Computed values

dangling bond on an O atom bonded to one Si, near the interface between SiO2 and Si(001), model 2, 3.8 Å into the amorphous SiO2 from interface 2 / HSE06 hybrid DFT (remark: one site in one model; one charge is only metastable; its depth differs with its charge; this method missed its lab check) / 0/-1 CTL with respect to the VBM of Si -0.39 eV
O vacancy near the interface of HfO2 on SiO2 on Si(001), 0.9 Å into the amorphous SiO2 from interface 4, the lower (001) face of Si against SiO2, at a site bonded to 2 Si / r2SCAN meta-GGA (remark: one site in one model; one charge is only metastable; not converged with the cell's size; the same calculation in HSE06 missed its lab check) / +2/0 CTL with respect to the VBM of Si -0.55 eV